Q: What does ωB97M-V//r2SCAN+rVV10 give for the reaction Zr* + 4 F* + 3 Ga(NMe2)3(g) → Zr vacancy + ZrF(NMe2)3(g) + 3 GaF(NMe2)2(g) at a top Zr atom (originally bonded to 6 F; already out on the surface, 6.4 Å from its lattice site) on surface-fluorinated monoclinic ZrO₂(1̄11) (F coverage: 18.0 atoms/nm²) (restructured surface, 1.33 nm² supercell) (remark: r2SCAN+rVV10 missed its lab check on which materials etch; the last uptake includes an O atom's return to its site; the surface has many rebuilt forms, and lower ones may exist; the surface is metastable, as it has a lower form)?
A: The total reaction energy per atom removed is 4.02 eV.